Calculated properties

At the r2SCAN meta-GGA level, the (331) face of half-Heusler RuZrSb shows a surface energy of 1.49 J/m². At the r2SCAN meta-GGA level, the (100) surface of HfRuTe (F-43m) shows a surface energy of 1.69 J/m². At the r2SCAN+rVV10 level, the (100) face of Sc8K7SbSe18 (C2/m) shows a surface energy of 0.55 J/m². At the r2SCAN meta-GGA level, the (120) face of Y3LaN4 (Pmn21) shows a surface energy of 1.06 J/m². At the r2SCAN+rVV10 level, the (11-2) face of Sr16Ge3As2Te7 (P1) (remark: may be polar) shows a surface energy of 0.71 J/m². According to r2SCAN meta-GGA, the (105) face of Rh2ThGe2 (I4/mmm) has a surface energy of 1.23 J/m². According to r2SCAN meta-GGA, the (21-30) surface of ReOs3Ir3 (P63/m) has a surface energy of 3.35 J/m². At the r2SCAN meta-GGA level, the (10-13) face of AlLa3N (P63/mmc) shows a surface energy of 0.94 J/m². At the r2SCAN+rVV10 level, the (100) surface of ZnIn2SiP4 (Pc) (remark: may be polar) shows a surface energy of 0.95 J/m². According to r2SCAN meta-GGA, the (101) surface of ScMoGe (Pnma) has a surface energy of 1.79 J/m². At the r2SCAN meta-GGA level, the (01-12) surface of CuScHf2N4 (P-3m1) shows a surface energy of 1.47 J/m². According to r2SCAN meta-GGA, the (001) face of MoSi (P4/nmm) has a surface energy of 2.27 J/m².